Simulation summary

Task: estimate the harmonic transition-state theory on RPBE//rev-vdW-DF2 result for the reaction Ir(MeCp)(chd)* + O* → Ir(chd)* + cyclo[C(CH3)(O)CHCHCHCH]* on Ir(111) precovered with 5.0 O per nm² (1.61 nm² cell, chd: 1,3-cyclohexadiene) (remark: the path may rise further; only an estimate, as no saddle converged; may be too fast, as any rise to the separated fragments isn't counted).
Answer: log10 of the forward rate constant in s⁻¹ (200 °C, per site at unit coverages) -8.3, log10 of the forward rate constant in s⁻¹ (300 °C, per site at unit coverages) -4.4 and log10 of the forward rate constant in s⁻¹ (400 °C, per site at unit coverages) -1.6

Q: What does harmonic transition-state theory on RPBE//rev-vdW-DF2 give for the reaction RuO(EtCp)* → Ru(EtCp)* + O* on Ru(10-15) precovered with 11.8 O per nm² (1.35 nm² cell) (remark: the layer rearranges into a higher form than its reference, and a lower one may exist; the search may have missed a lower arrangement of the layer; may be too fast, as any rise to the separated fragments isn't counted)?
A: The log10 of the forward rate constant in s⁻¹ (200 °C) is -1.6, the log10 of the forward rate constant in s⁻¹ (300 °C) is 0.9 and the log10 of the forward rate constant in s⁻¹ (400 °C) is 2.7.